Compound; Symmetry; System; Theory; Remark; Result
4H-carborundum; P63mc, No. 186; pair made of antisite carbon on the silicon sublattice and a chlorine dopant on a carbon site, lowest-energy structure taken separately for each charge; r²SCAN; not checked against measurements; "minimum principal component of the elastic dipole tensor, charge state +2, Fermi level at the valence band maximum (positive for expansion) -8.2 eV; second-largest principal value of the elastic dipole tensor P_ij at q = +2 with the Fermi level at the valence band edge (positive sign for expansion) 1.7 eV; highest principal component of the elastic dipole tensor, P_max (charge state +2, Fermi level at the valence band maximum, positive for expansion of the host) 17.3 eV"
ordered Hf0.5Zr0.5O2; Pc, No. 7; pair made of a gallium dopant on a hafnium site and a tungsten dopant on a hafnium site, ordered phase of the alloy, minimum-energy defect configuration at each q; DD-r2SCAN; "the supercell may bias an open shell's anisotropy; not checked against measurements"; "minimum principal component of the elastic dipole tensor, charge state -1, Fermi level at the valence band maximum (positive for expansion) -6.4 eV; second-largest principal value of the elastic dipole tensor P_ij at q = -1 with the Fermi level at the valence band edge (positive sign for expansion) -6.1 eV; highest principal component of the elastic dipole tensor, P_max (charge state -1, Fermi level at the valence band maximum, positive for expansion of the host) -0.7 eV"
baddeleyite-type hafnium(IV) oxide; -; pair made of a niobium dopant on a hafnium site and nitrogen at an interstitial site, lowest-energy structure taken separately for each charge; HSE; not checked against measurements; "minimum principal component of the elastic dipole tensor, charge state +2, Fermi level at the valence band maximum (positive for expansion) -4.8 eV; second-largest principal value of the elastic dipole tensor P_ij at q = +2 with the Fermi level at the valence band edge (positive sign for expansion) 4.6 eV; highest principal component of the elastic dipole tensor, P_max (charge state +2, Fermi level at the valence band maximum, positive for expansion of the host) 7.0 eV"
alpha-Al2O3; R-3c; C on Al's site next to Ca on Al's site, in its lowest form at each charge; HSE; not checked against measurements; "P_min (q = 0), lowest principal value of the elastic dipole tensor P_ij (P > 0 for expansion) 16.3 eV; P_2 (q = 0), elastic dipole tensor eigenvalue with P_1 ≤ P_2 ≤ P_3 (positive for expansion) 23.6 eV; highest principal component of the elastic dipole tensor, P_max (charge state 0, positive for expansion of the host) 24.7 eV"